{"compound": "W3Cr2", "space_group": "P4/mmm", "method": "PBEsol", "remark": "without LO-TO splitting", "maximum zone-center phonon frequency (no LO-TO splitting) [cm-1]": 330}
{"compound": "rhombohedral Zr2VSe6", "space_group": "R-3, no. 148", "method": "r2SCAN+D3(BJ)", "near-Fermi-level density of states (DOS, window half-width ≈ 0.4 eV) [states/eV per atom]": 0.459, "spin polarisation in the vicinity of the Fermi level [%]": 73.32, "maximum local spin moment [μB]": 1.514}
{"compound": "tetragonal MgTi2Mo", "space_group": "P4/mmm, no. 123", "method": "optPBE-vdW", "remark": "without LO-TO splitting", "maximum zone-center phonon frequency (no LO-TO splitting) [cm-1]": 281}
{"compound": "(100)-oriented monoclinic Nb6Mo surface", "space_group": "C2/m, no. 12", "system": "t_film = 15.3 Å", "method": "SOGGA", "near-Fermi-level density of states (DOS, window half-width ≈ 0.2 eV) [states/eV per atom]": 1.167}